{"compound": "Mo(110)-(2×1)-O (θ = 1/2, 3-fold hollow sites)", "system": "O atom (bonded to C) of intact adsorbed tricarbonyl(1,3-cyclohexadiene)ruthenium, coverage 0.89 per nm²", "method": "RPBE ΔSCF on r2SCAN+rVV10 geometries", "remark": "not checked against measurements; a bond of the surface opens", "core-level O 1s binding-energy shift (relative to O bonded to C in gaseous Ru(chd)(CO)3, after adding the adsorbate-free surface's work function) [eV]": -1.43}
{"compound": "amorphous gallium zinc oxide with an atomic Ga:Zn ratio of 1:5", "system": "O atom (neighbours Zn at 1.83 Å (which has 4 O), Zn at 1.86 Å (4 O), Zn at 1.91 Å (4 O); 2.74 Å from the defect) at an O vacancy (charge +2; the missing O was bonded to 1 Ga and 2 Zn; nearest metals Ga at 2.4 Å, Zn at 2.7 Å, Zn at 2.7 Å, Zn at 2.7 Å and Zn at 2.8 Å)", "method": "LAK ΔSCF on r2SCAN geometries", "remark": "not checked against measurements; a learned potential made the glass; without the cell's charged background, about 0.2 eV higher per unit of positive charge", "O 1s binding energy relative to the average for oxygen in the defect-free film [eV]": -0.66}
{"compound": "amorphous indium zinc oxide with an atomic In:Zn ratio of 2:1", "system": "O atom (neighbours In at 2.04 Å (which has 5 O), In at 2.16 Å (5 O), In at 2.17 Å (5 O)), defect-free, quenched sample 7", "method": "r2SCAN ΔSCF", "remark": "not checked against measurements; a learned potential made the glass", "O 1s binding energy relative to the average for oxygen in the defect-free film [eV]": -0.11}
{"compound": "amorphous indium gallium oxide with an atomic In:Ga ratio of 1:5", "system": "O atom (neighbours Ga at 1.82 Å (which has 5 O), Ga at 1.89 Å (5 O), Ga at 1.92 Å (5 O)), defect-free, quenched sample 7", "method": "LAK ΔSCF on r2SCAN geometries", "remark": "not checked against measurements; a learned potential made the glass", "O 1s binding energy relative to the average for oxygen in the defect-free film [eV]": -0.42}
{"compound": "all-amorphous Al2O3-on-InGaZnO4 stack", "system": "O atom (bonded to 1 Al at 1.81 Å and 2 Ga at 1.88 to 1.94 Å; 4.5 Å from the defect's centre; 0.1 Å into the amorphous Al2O3 from the interface) at an O vacancy (charge +2; 0.2 Å into the amorphous InGaZnO4 from the interface) in a stack", "method": "PBEsol ΔSCF on HSE06 geometries", "remark": "atoms' shifts narrowly missed their lab check; one small model of the interface; includes a wider rearrangement of the stack; not converged with the cell's size", "O 1s core-level shift with respect to the mean binding energy in the interior of a-Al2O3 without the defect [eV]": 0.56, "ΔE_init(O 1s) relative to the mean binding energy inside defect-free a-Al2O3 [eV]": 1.16}
{"compound": "all-amorphous Al2O3-on-In3GaZn2O8 stack", "system": "O atom (bonded to 2 Al at 1.76 to 1.84 Å and 1 Ga at 1.80 Å; 2.8 Å from the defect's centre; 0.2 Å into the amorphous Al2O3 from the interface) at an O vacancy with added F (charge +1; 1.2 Å into the amorphous In3GaZn2O8 from the interface) in a stack", "method": "r2SCAN ΔSCF on HSE06 geometries", "remark": "atoms' shifts narrowly missed their lab check; one small model of the interface", "O 1s core-level shift with respect to the mean binding energy in the interior of a-Al2O3 without the defect [eV]": 0.27}
{"compound": "rutile titania", "system": "molybdenum-for-titanium substitution (Mo_{Ti}), charge +2, atom: O with 1 Mo at 1.84 Å and 2 Ti at 2.10 to 2.12 Å, 1.8 Å from the defect", "method": "PBEsol ΔSCF on r2SCAN geometries", "remark": "such values missed their lab check", "binding-energy shift of the O 1s photoemission peak from its position in the defect-free material [eV]": 0.52}
{"compound": "a-InGaZnO (In:Ga:Zn = 1:1:4)", "system": "O atom (neighbours Zn at 1.88 Å (which has 4 O), Zn at 2.01 Å (4 O), In at 2.17 Å (4 O), In at 2.38 Å (4 O); 2.62 Å from the defect) at an O vacancy holding one H (charge -1; as H on metal; the missing O was bonded to 1 In, 1 Ga and 2 Zn; nearest metals Ga at 1.9 Å, Zn at 2.1 Å, In at 2.4 Å, Zn at 2.6 Å and In at 3.3 Å)", "method": "r2SCAN ΔSCF", "remark": "not checked against measurements; a learned potential made the glass; it may ionize in a larger cell; metals trap two of the electrons, and in HSE06 such forms are almost never as stable as charge +1; without the cell's charged background, about 0.2 eV higher per unit of positive charge", "O 1s binding energy relative to the average for oxygen in the defect-free film [eV]": -0.57}